Computed values

According to HSE06 on r2SCAN geometries, an In atom (neighbours O at 2.06, 2.10, 2.15 and 2.16 Å; nearest metal Zn at 2.91 Å; 1.86 Å from the defect) at an O vacancy with one H 3.8 Å away (charge 0; as H on metal; the missing O was bonded to 1 In and 2 Zn; the metals nearest to the vacant site are Zn at 1.8 Å, In at 1.9 Å, Zn at 2.1 Å, Zn at 2.5 Å and Zn at 3.2 Å) in amorphous InGaZnO4 of low density (5.24 g/cm³) (remark: a learned potential made the glass; this form is never the stable one in HSE06) has a net s spin on the atom (in its PAW sphere) of 0.038 electrons, a net p spin on the atom (in its PAW sphere) of 0.037 electrons and a net d spin on the atom (in its PAW sphere) of 0.022 electrons.